Calculated properties

Compound, Space group, Case, Functional, Remark, Result
GaSb, No. 216, "oxygen interstitial at the Sb-core 90-degree Shockley partial, Burgers vector 1/6⟨112⟩, line along ⟨110⟩, glide plane (111), core structure: glide set, with the double-period reconstruction, one defect per 17.3 Å of line", r2SCAN, -, "d_min(O–X) in bulk, X = any neighboring atom, charge state 0 1.81 Å; Löwdin charge of O in the bulk, charge state 0 -0.79 e; bulk defect relaxation volume (q = 0) 14.4 Å^3"
YAG (Y3Al5O12), Ia-3d, Ca on Y's site, r2SCAN, -, "net atomic charge of Ca from Bader analysis, defect charge state -1 1.59 e"
solid Y(thd)3(C7H10N2) (C7H10N2 has SMILES CN(C)c1ccncc1), -, "molecular crystal (space group P21, 2 formula units/primitive cell), hypothetical packing transplanted from the Tb analogue", rev-vdW-DF2, this method missed its lab check on differences between like compounds; this functional's sublimation energies depend on the pseudopotentials, energy of sublimation in the static-lattice approximation 217.9 kJ mol⁻¹; Δ_subH at 298 K (approximated by static Δ_subE − 2RT) 212.9 kJ mol⁻¹; ΔE (crystal → unrelaxed gas-phase molecules) 238.9 kJ mol⁻¹; negative of the monomer deformation energy in the crystal (−E_def) -21.0 kJ mol⁻¹
amorphous-phase LaAlO3, -, "reaction La-O + HCl → La-Cl + H-O of one molecule with one La-O bond, for a single typical 2.43 Å bond, target La 8-fold coordinated by O, leaving O 4-fold by La at 103°, 105° and 110° to the bond", PBE0-D3(BJ) on r2SCAN+rVV10 geometries, a learned potential made the glass; the molecule falls apart with no barrier; the attacked bond doesn't fully break, computed cell bandgap at the Γ point after the reaction 5.98 eV
Si3N4/Si(001) interface with a nearby nitrogen vacancy, -, "site in the amorphous Si3N4 film, 2.3 Å off interface 2, CN = 3 (Si)", HSE06, one site in one model; includes a wider rearrangement of the stack; the carrier is trapped on other atoms nearby; its rebonding leaves an atom further out short of a bond; this method missed its lab check, ΔQ (+1/0) 2.9 amu^½ Å
AlN, -, "Ge_Al-H_i associate, charge -1, spin 1/2, about Cs symmetry, nucleus: Al with 4 N at 1.84 to 1.91 Å, 3.3 Å from the atom with the most spin, mean of 2 alike", HSE06, this charge is never the stable one, quadrupole coupling constant CQ(²⁷Al) -4.98 MHz; quadrupolar asymmetry parameter ηQ 0.49; Voronoi spin population of the atom 0.003 electrons; s-projected spin magnetization within the atom's PAW sphere -0.001 electrons; d-orbital spin population in the atom's PAW sphere 0.001 electrons
metathesis reaction HfCl4 + Ga(CH3)3 → Hf(CH3)Cl3 + Ga(CH3)2Cl in the gas phase, -, -, collision-limit rate theory on PBE0-D3(BJ)//ωB97X-D3(BJ), "not checked against measurements; no saddle was found, and the real rate may be far lower", base-10 logarithm of an upper limit to the limiting high-pressure rate constant k∞ in cm³ molecule⁻¹ s⁻¹ at 100 °C -13.2; base-10 logarithm of an upper limit to the limiting high-pressure rate constant k∞ in cm³ molecule⁻¹ s⁻¹ at 200 °C -12.2; base-10 logarithm of an upper limit to the limiting high-pressure rate constant k∞ in cm³ molecule⁻¹ s⁻¹ at 300 °C -11.5; base-10 logarithm of an upper limit to the limiting high-pressure rate constant k∞ in cm³ molecule⁻¹ s⁻¹ at 400 °C -10.9
reaction Si2H6* → SiH3SiH2* + H* on Si-terminated MnP-type RhSi(011) (axes b < a < c) precovered with 4.4 PF3 per nm², -, slab area 1.58 × 10⁻¹⁴ cm² per cell, RPBE//rev-vdW-DF2, any barrier to entering the layer is left out, TS energy vs. gas-phase reactant 1.02 eV